CoCp2 adsorbed on bare Mo(110), non-dissociative adsorption, θ = 0.89 nm⁻²; r²SCAN+rVV10 (remark: this method missed its lab check; partly dissociated, with a bond stretched by over 18%); E_ad (negative values indicate attraction to the surface): -4.41 eV
bare monoclinic HfO2(001), Cl atom (bonded to Si, and to Hf of the surface) of intact adsorbed SiMe3Cl, coverage 0.95 per nm²; r²SCAN on r²SCAN+rVV10 geometries (remark: the surface is metastable, as it has a lower form; at best metastable, as a reacted form is lower; a bond of the surface opens); atoms-in-molecules (AIM) charge on Cl in the ground state: -0.75 e; QTAIM charge of Cl in the presence of the core hole, including the hole's charge: -0.03 e; increase in the adsorbate's Bader electron population with the core hole (an overestimate of the charge transfer): 0.14
gaseous IrI(CO)2, name: dicarbonyliodoiridium; binary-encounter-Bethe (BEB) theory on G0W0 levels//ωB97X-D3(BJ) (remark: not checked against measurements); σ_max (total electron-impact ionization): 17.2 Å²; electron kinetic energy at the ionisation cross-section peak (E_peak): 73 eV
amorphous In-Ga-Zn oxide (In:Ga:Zn = 1:4:1), O atom (bonded to 3 Ga; 3.43 Å from the defect) at an O vacancy holding one H (charge +1; as H on metal; the missing O was bonded to 2 Ga and 1 Zn; nearest metals Ga at 1.7 Å, Ga at 2.2 Å, Zn at 2.7 Å, Ga at 2.9 Å and Ga at 3.5 Å); DFT-r2SCAN (remark: not checked against measurements; a learned potential made the glass; without the cell's charged background, about 0.2 eV higher per unit of positive charge; with the core hole its sign may differ); O 1s BE shift (initial state only) vs. mean O BE of the defect-free film: -0.16 eV; ΔE_B(O 1s, initial state) with respect to the same site in the defect-free cell: 0.11 eV
amorphous In-Ga-Zn oxide (In:Ga:Zn = 1:3:6), O atom (bonded to 2 Ga and 1 Zn; 3.74 Å from the defect) at interstitial H (charge +1; as a hydroxyl; nearest metals Ga at 2.5 Å, Zn at 2.6 Å, In at 3.0 Å, Zn at 3.0 Å and Zn at 3.1 Å); DFT-r2SCAN (remark: not checked against measurements; a learned potential made the glass; without the cell's charged background, about 0.2 eV higher per unit of positive charge; with the core hole its sign may differ); O 1s BE shift (initial state only) vs. mean O BE of the defect-free film: 0.27 eV; ΔE_B(O 1s, initial state) with respect to the same site in the defect-free cell: 0.16 eV
the gas-phase ligand exchange WHBr4 + SiH4 → WH2Br3 + SiH3Br; ωB97X-D3(BJ); reacting W-Br bond length in reactant 1: 2.42 Å; Mayer bond order of the first reactant's reacting tungsten–bromine bond: 1.16; Hirshfeld charge of W in the first reactant: 0.38 e; internuclear distance of the reacting Si–H bond in the second reactant: 1.48 Å; Mayer bond order of the reacting Si-H bond in the second reactant: 0.96; Hirshfeld charge of the silicon atom in the second reactant: 0.29 e
the reaction AlH(CH3)2* → AlH(CH3)* + CH3* on Al/Rh-terminated RhAl(110) precovered with 7.9 CH3 per nm², 1.01 nm² cell; harmonic transition-state theory on optB88-vdW//rev-vdW-DF2 (remark: the same calculation in rev-vdW-DF2 missed its lab check on clean surfaces' barriers; the surface itself rearranges; the layer rearranges into a higher form than its reference, and a lower one may exist); base-10 logarithm of the forward reaction rate constant in s⁻¹ at 200 °C: -4.4; base-10 logarithm of the forward reaction rate constant in s⁻¹ at 300 °C: -1.9; base-10 logarithm of the forward reaction rate constant in s⁻¹ at 400 °C: -0.1; 300 °C reverse rate constant per site at unit coverages, log10(k/s⁻¹): 5.0; log10 of the probability of reaction per impinging gas molecule at 300 °C, provided the layer does not block it: -13.9
extra Cl atom at an interstitial site near the amorphous HfO₂/amorphous In₃GaZn₂O₈ interface, 0.3 Å into the amorphous In3GaZn2O8 from interface 2, bonded to 1 O + 1 Zn at charge +1, bonded to 2 Hf + 1 Zn at charge -1, Fermi level at the VBM of amorphous In3GaZn2O8, against Cl2 molecules; DFT-HSE06 (remark: one site in one model; includes a wider rearrangement of the stack; not converged with the cell's size; not checked against measurements); ΔH_f (q = +1): 0.83 eV; ΔH_f (q = 0): 2.98 eV
a-InGaZnO₄ obtained at a quenching rate of 3 K ps⁻¹, In atom (neighbours O at 2.12, 2.17, 2.20, 2.22, 2.23 and 2.29 Å; nearest metal Ga at 3.03 Å; 4.52 Å from the defect) at an O vacancy with one H 2.8 Å away (charge 0; as H on metal; the missing O was bonded to 1 Ga and 3 Zn; the metals nearest to the vacant site are Zn at 1.9 Å, In at 2.2 Å, Zn at 2.6 Å, Zn at 2.7 Å and Zn at 3.1 Å); LAK on r²SCAN geometries (remark: not checked against measurements; a learned potential made the glass; it may ionize in a larger cell; the isotropic part lacks core polarization; this form is never the stable one in HSE06); isotropic part of the ¹¹⁵In hyperfine tensor: 94.0 MHz; ¹¹⁵In HFCC (smallest-magnitude principal component): 93.0 MHz; ¹¹⁵In hyperfine interaction along the principal axis of second-strongest coupling: 94.0 MHz; principal hyperfine parameter A_ii of ¹¹⁵In (largest in magnitude): 95.0 MHz
amorphous Ga2O3, Ga atom (bonded to 5 O at 1.86 to 2.04 Å), defect-free, quenched sample 5; DFT-r2SCAN (remark: such values missed their lab check; a learned potential made the glass); ⁷¹Ga quadrupolar coupling constant C_Q: -12.9 MHz; asymmetry parameter of the nuclear quadrupole interaction: 0.37
Si₀.₅Ge₀.₅(100)-(2×1) with one H per dimer atom, after taking up 3.3 HCl per nm², reaction HCl(g) → HCl(surface, split or whole), 1.23 nm² surface cell; RPBE//r²SCAN+rVV10 (remark: r2SCAN+rVV10 missed its lab check on metals; a rebuilt layer, which a real surface needn't reach; one random arrangement of the alloy); mean ΔE_rxn from zero up to this coverage: -0.42 eV; average reaction energy from 2.4 per nm² to this coverage: -0.02 eV
SiGe (F-43m) with Mg on 3.12% of the Si sites (7.3×10²⁰ cm⁻³), ordered alloy, periodic array of neutral dopants, at the undoped r2SCAN lattice, no spin-orbit coupling; DFT-r2SCAN (remark: not checked against measurements; one dopant per cell can't show mixed charge states); free-hole count per dopant: 2